hydrogen-passivated (2×1) reconstruction of the silicon (001) surface, outside the reaction site, reaction PH2* + H* → PH* + H2(g) (elimination from an adsorbed fragment; the group's H leaves with the other site's H, and its P atom bonds to that site) at the two atoms of one dimer (Si-PH2 and Si-H), A = 2.36 nm² per surface cell
functional: RPBE//r2SCAN+rVV10
remark: not checked against measurements; a spin crossing wasn't calculated
E_a: 2.31 eV
energy barrier of the reverse surface reaction, from adsorbed products: 1.27 eV

clean amorphous InGaZnO4 surface, surface In atom (bonded to 4 O, and to O of the adsorbate; 1.2 Å below the adsorbate-free surface's top heavy atom) beside reacted hexafluoroacetylacetone (enol) (split into C5HF6O2 (on In and Zn) and H (on O)), θ = 0.86 nm⁻²
functional: r2SCAN+rVV10
remark: one small patch, and a learned potential made the glass; other products may be lower
distance from In to its nearest bonded O neighbour: 1.98 angstrom
longest In-O bond distance: 2.41 angstrom
surface–adsorbate In–O bond length: 2.30 angstrom

amorphous SiO2 with 4.1 OH per nm², band of the Si-O stretch of OH bonded to Mo and Si (mixed with the motion of the slab's own bonds; one mode per cell) at the reacting site before the step O-H* + O-MoCl4* → (O)2MoCl3* + HCl (earlier: MoCl5 binds at O-H and loses Cl as HCl), 1.5 nm² cell
functional: r2SCAN+rVV10
remark: not checked against measurements; one small patch, and a learned potential made the glass; less sure, as it couples to atoms that were held
IR intensity per cell with the field normal to the surface: 74 km/mol

CoCp2 adsorbed on Ru(0001), with a quarter layer of O in hcp hollows (2×2), molecularly adsorbed at 0.99 per nm²
functional: r2SCAN+rVV10
adsorption-induced deformation energy of the surface: 0.10 eV
distortion energy of the adsorbate, E_dist,ads: 0.65 eV
interaction energy of the deformed adsorbate and surface: -2.39 eV
dispersion component of the adsorption energy from the nonlocal correlation functional: -0.75 eV

pristine molybdenum (110) substrate, C atom (bonded to O, and to 3 Mo of the surface) of intact adsorbed CO, θ = 0.89 nm⁻²
functional: RPBE ΔSCF on r2SCAN+rVV10 geometries
remark: not checked against measurements
C 1s binding energy plus the adsorbate-free surface's work function minus the 1s binding energy of C bonded to O in gaseous CO: -7.08 eV

cubic Y2O3 (Ia-3), Mo replacing Y (Mo_Y), Wyckoff 8a site, 6-fold coordinated by O, mean neighbour distance 2.28 Å
functional: r2SCAN with HSE06 band edges
ZPL position for electron capture by a center of charge +2: 2.88 eV
d_FC (electron capture, initial charge state +2): 0.95 eV
average phonon energy ⟨ħω⟩ for electron trapping at a defect of charge +2: 74 meV
lower-bound Huang-Rhys factor for capture of an electron by the defect with charge +2: 12.8
classical CC-diagram barrier to nonradiative electron trapping by a defect of charge +2: 0.98 eV
emission linewidth at 300 K for electron capture by the +2 charge state: 0.66 eV

gas-phase reaction e + ReF4 → ReF3 + F⁺ + 2e
functional: r2SCAN-D4//ωB97X-D3(BJ)
remark: not checked against measurements
thermochemical threshold at 0 K: 22.40 eV

monoclinic ZrO2, Te replacing O (Te_O), O site with 4 Zr ligands, mean bond length 2.21 Å, net spin moment 0 μB when the charge is +4 and 1 μB when it is +3
functional: r²SCAN
remark: it has rearranged away from the named sites; one charge is never the lowest (negative U); such values missed their lab check
emission linewidth at 0 K for electron capture by the +4 charge state: 0.48 eV